First-principles data

PBEsol run on orthorhombic Cd₂ZnS₂Se (Imm2, no. 44), -1.2% uniaxial strain along [010] finished: cell parameter a = 4.069 angstrom, unit cell dimension b = 12.01 angstrom, c = 5.843 angstrom, mass density = 5.039 g cm⁻³, average nearest-neighbour interatomic distance = 2.407 angstrom, minimum distance from Zn to its nearest neighbors = 2.313 angstrom
r2SCAN run on rhombohedral SnSi₆C₇ (R3m, no. 160) finished: hole conductivity effective mass (directional harmonic mean) = 0.603 m0
PBE run on thortveitite (Sc₂Si₂O₇), +2% biaxial strain in the (001) plane (remark: doubtful) finished: hole conductivity effective mass (directional harmonic mean) = 2.078 m0
PBE+D3(BJ) run on tetragonal LiOH (P4/nmm, no. 129), -1% biaxial strain in the (001) plane finished: cell parameter a = 3.471 angstrom, c = 4.107 angstrom, mass density = 1.607 g cm⁻³, average nearest-neighbour interatomic distance = 1.292 angstrom, minimum distance from H to its nearest neighbors = 0.969 angstrom, d_max from H to its first coordination shell = 0.969 angstrom; vs experimental value: unstrained LiOH (P4/nmm): density 1.46 g/cm³ (293 K); unstrained LiOH (tetragonal, P4/nmm): a = 3.549, c = 4.334 Å (single crystal, single-crystal neutron diffraction)
PBEsol run on tetragonal Hf₂Pd (I4/mmm, no. 139), on the lattice of Hf2Au finished: electronic density of states near the Fermi level (within about 0.2 eV) = 0.770 states/eV per atom, mean Fermi speed = 3.859 10⁵ m/s, ħω_p (directional average) = 4.467 eV, in-plane Drude plasma frequency = 4.305 eV, c-axis unscreened plasma energy = 4.775 eV, ρ × λ (directional average) = 11.97 10⁻¹⁶ Ω m²
MACE-MPA-0 (machine-learned potential) run on CsNO (Amm2) (remark: doubtful: it relaxed to a cell whose proportions differ from the given one's by over 8%; without LO-TO splitting) finished: top zone-centre optical mode = 1337 1/cm
B3PW91 run on tetragonal SnPbSi₆ (P4̄2m, no. 111), on the lattice of SnGeSi6 (remark: doubtful: the run may have ended in a false, metastable or unconverged electronic or spin state) finished: calculated electronic band gap = 0.00 eV
PBEsol run on InGaAlN3 (Cmc21), +1.5% biaxial strain in the (010) plane, other dimensions held finished: strain energy Es = 6.464 meV/atom, average in-plane stress (tensile positive) = 5.646 GPa
rSCAN run on B2 RhAl, at 15 GPa finished: V/N = 12.5 Å³/atom
PBEsol run on α-cristobalite-like CO₂ finished: cell parameter a = 4.029 angstrom, c = 5.596 angstrom, mass density = 3.219 g cm⁻³, average nearest-neighbour interatomic distance = 1.374 angstrom; vs experimental value: CO2 (solid, Pa-3): density 1564 kg/m³ (194.75 K, solid at sublimation point)
PBE run on rhombohedral Cs₃LuCl₃Br₃ (R3m, no. 160), at 1.5 GPa finished: calculated minimum direct energy gap = 4.465 eV
PBEsol run on ilmenite (TiFeO₃), +4.5% shear strain between [1-100] and [0001] finished: electronic density of states near the Fermi level (within about 0.2 eV) = 0.376 states/eV per atom, electron spin polarization in an energy window around EF = -100 %, largest atomic spin magnetic moment = 3.534 Bohr magnetons, strain energy Es = 3.167 meV/atom, shear stress component = 2.355 GPa; vs experimental value: unstrained TiFeO3 (R-3): ordered moment 4 μB (for Fe, approximate, neutron diffraction)